At the DFT (r2SCAN) level, indium on the aluminum site (In_Al) in intermetallic Ni2Cu3Al3 in No. 189 (1 in 9) shows a substitution energy of 1.26 eV.
At the r2SCAN0 level, a neutral lead vacancy (V_Pb) in CuPbF6 (copper lead fluoride) in No. 2 (32-atom cell) shows a computed ε(lowest unoccupied) − ε(highest occupied) of 2.708 eV.
At the DFT-LDA level, a neutral strontium vacancy (V_Sr) in BaSrSi (barium strontium silicide) in No. 216 (24-atom cell, from the pure elements) (remark: doubtful) shows an E_form of 2.14 eV.
At the DFT (PBEsol) level, neutral scandium on the gallium site (Sc_Ga) in intermetallic Sc2Rh4ZnGa in No. 123 (32-atom cell) shows a D(E) averaged from about 0.4 eV below to about 0.4 eV above EF of 0.325 states/eV per atom.
According to hybrid DFT (HSE06), the (110) surface of LiTlSe2 in I-42d (4.2 Å film) has a surface formation energy of 0.26 J m-2.
According to DFT (r2SCAN), a (110)-oriented surface of ordered In0.5Al0.5As0.5Sb0.5 in No. 31 (7.5 Å film) has an ionization energy of 5.20 eV.
According to DFT (PBEsol), a (100)-oriented surface of intermetallic Yb3Co in No. 62 (10.7 Å film) has a surface formation energy of 1.10 J m-2.
According to DFT (PBEsol), nickel on the palladium site (Ni_Pd) in intermetallic Rh2PdAl3 in No. 123 (1 in 4) has a substitution energy of 0.56 eV.
At the PBEsol+DMFT level, a (100)-oriented surface of ZrNbNO3 in No. 4 (5.0 Å film) shows a computed VBM–CBM gap of 3.14 eV.
According to DFT (PBEsol), a slab model of the (101) surface of Ti4SiBi2 (about 9 Å thick (on the ordered crystal's own axes), with Sc for the outermost Ti) has an E_vac − EF of 3.44 eV.
At the MACE-MPA-0 (machine-learned potential) level, Cd substituting for Cu in Sc4AgCu in P4/mmm (1 in 4) shows a substitution energy of 0.14 eV.
At the hybrid DFT (HSE06) level, a (100)-oriented surface of Ba4PI5 in No. 12 (10.1 Å film) shows a computed VBM–CBM gap of 2.56 eV.
According to DFT (r2SCAN), niobium on the hafnium site (Nb_Hf) in Hf2PSe2 in No. 166 (1 in 14) (remark: doubtful: it includes the strain energy of another functional's geometry) has a substitution energy of 1.22 eV.
According to SevenNet-l3i5 (machine-learned potential), Ga2GeBi in No. 122 has a second-order elastic constant C44 of 20.36 GPa and a Hill-averaged Poisson ratio of 0.367.
According to hybrid DFT (HSE06), iron on the ruthenium site (Fe_Ru) in NaBa3RuO6 (sodium barium ruthenium oxide) in No. 167 (1 in 4) (remark: not the ground state; doubtful: two programs disagree under PBEsol) has a largest local spin magnetic moment μ_spin of 2.916 μ_B.
According to DFT (PBEsol), neutral aluminum on the silver site (Al_Ag) in intermetallic Ca2AgAl7 in No. 99 (40-atom cell, from the pure elements) (remark: doubtful) has an E_form of 0.63 eV.